Ti$_{2}$InC MAX phase, $\mathrm{C_{i}}^{×}$ center, 32-atom cell
functional: DFT (PBEsol)
DOS within ~0.4 eV of E$_{F}$: 0.439 states/eV per atom

PdAu (R$\bar{3}$m, no. 166), under +0.8% of biaxial strain in the (0001) plane ({111} on the underlying cubic axes)
functional: DFT (PBEsol)
remark: doubtful
DOS within ~0.4 eV of E$_{F}$: 0.680 states/eV per atom

TiSnS$_{4}$ (C2/m, no. 12)
functional: DFT (PBEsol)
DOS within ~0.4 eV of E$_{F}$: 0.223 states/eV per atom

ZrSnS$_{2}$Se$_{2}$ (P2/m, no. 10)
functional: r2SCAN+rVV10
remark: doubtful
DOS within ~0.4 eV of E$_{F}$: 0.100 states/eV per atom

TiNb$_{2}$MoSi$_{8}$ (C222, no. 21), $\mathrm{Va_{Si}}^{×}$ center (next to 1 Mo, 3 Nb, 9 Si and 1 Ti), 24-atom cell
functional: DFT (PBEsol)
DOS within ~0.4 eV of E$_{F}$: 0.381 states/eV per atom

GaNb4Se8 (F-43m), neutral Ga interstitial, 26-atom cell
functional: RPBE
DOS within ~0.4 eV of E$_{F}$: 0.394 states/eV per atom

WSnS$_{2}$Se$_{2}$ (P3m1, no. 156), $\mathrm{Va_{Se}}^{×}$ center (next to 3 W), 24-atom cell
functional: r2SCAN+rVV10
DOS within ~0.4 eV of E$_{F}$: 0.332 states/eV per atom

Zr$_{2}$CN (R$\bar{3}$m, no. 166), $\mathrm{Cl_{C}}$ center, 1 in 8
functional: r2SCAN+SOC
DOS within ~0.4 eV of E$_{F}$: 0.259 states/eV per atom

Zr$_{5}$AuSn$_{3}$ (P6$_{3}$/mcm, no. 193)
functional: DFT (PBEsol)
DOS within ~0.4 eV of E$_{F}$: 0.777 states/eV per atom

Ba2RuNbO6 (P4/mmm), N substituting for O (next to 2 Nb), 8.33% N
functional: r2SCAN meta-GGA
DOS within ~0.4 eV of E$_{F}$: 0.184 states/eV per atom
spin polarization near E$_{F}$: -58.23 %

PtPd$_{3}$Si$_{2}$Ge$_{2}$ (Cmc2$_{1}$, no. 36)
functional: LAK
DOS within ~0.4 eV of E$_{F}$: 0.256 states/eV per atom

Heusler Co$_{2}$MnGa (Fm$\bar{3}$m, no. 225), $\mathrm{Va_{Co}}^{×}$ center, 32-atom cell
functional: r2SCAN meta-GGA
DOS within ~0.4 eV of E$_{F}$: 0.727 states/eV per atom
spin polarization near E$_{F}$: 4.16 %
total magnetic moment per cell: 36.02 μB
maximum site-projected spin moment: 3.147 μB

TiCuAl$_{4}$ (I$\bar{4}$m2, no. 119), $\mathrm{Va_{Ti}}^{×}$ center, 24-atom cell
functional: DFT (PBEsol)
DOS within ~0.4 eV of E$_{F}$: 0.412 states/eV per atom

Ni$_{4}$GeSi$_{3}$ (R3, no. 146), $\mathrm{Fe_{Ni}}$ center (next to 1 Ge, 6 Ni and 6 Si), 6.25% Fe
functional: r2SCAN meta-GGA
DOS within ~0.4 eV of E$_{F}$: 0.350 states/eV per atom

famatinite Cu$_{3}$SbS$_{4}$ (I$\bar{4}$2m, no. 121), $\mathrm{W_{Sb}}$ center, 1 in 4
functional: DFT (PBEsol)
DOS within ~0.4 eV of E$_{F}$: 0.266 states/eV per atom

SnGe (R3m, no. 160)
functional: AM05+SOC
DOS within ~0.4 eV of E$_{F}$: 0.160 states/eV per atom